Calculated properties

Task: estimate the HSE06-D3(BJ)//r2SCAN+rVV10 result for the reaction P(SiH3)3(g) + Cl* → P(SiH3)2* + SiH3Cl(g) (exchange with a surface group; the two bonds swap partners) at a surface Ge atom on Cl-passivated Ge(111) (1.25 nm² simulation cell) (remark: not checked against measurements).
Answer: reactant adsorption energy (negative if bound) -0.43 eV, energy change on going from the separated reactants to the separated products -0.14 eV, reaction energy from separated reactants to adsorbed products, before desorption -0.43 eV and desorption energy of the volatile product 0.29 eV

Q: What does HSE06-D3(BJ)//r2SCAN+rVV10 with a CCSD(T) cluster correction give for the etch step (*O)SiF3 + Cl(g) → *O• + SiClF3(g) (Cl• breaking the last Si-O back bond, from the Si side; once the site has reacted with 1 HF) on α-quartz SiO2(0001) slab with 9.7 F nm⁻² on the surface (in-plane supercell area: 1.44 nm2) (remark: not checked against measurements; without the halogen atom's spin-orbit coupling)?
A: The reactant adsorption energy before reaction (negative means binding) is -0.14 eV, the energy change of reaction, separated reactants to products after desorption is 1.67 eV and the reaction energy from the separated reactants to the adsorbed products, before desorption is 1.26 eV.